[rSCAN] LaCuGa2 (space group Cmmm), at 9 GPa: theoretical band gap = 0.00 eV
[GGA-PBE] AgSc2KTe4 (space group P2/m) (remark: doubtful): average electron effective mass = 0.46 m_e
[GGA-PBEsol] Sn6SSe2Te3 (space group C2/m), +2% isotropic strain within the (001) plane: V/N = 28.6 Å³ per atom
[rVV10] PdSeS (space group P21/c), -1% uniaxial strain along [001]: a-axis lattice constant = 5.742 angstrom, b = 5.833 angstrom, c = 7.581 angstrom, ρ = 5.690 g/cc, average nearest-neighbor distance ⟨dNN⟩ = 2.324 angstrom, min. S–1NN distance = 2.137 angstrom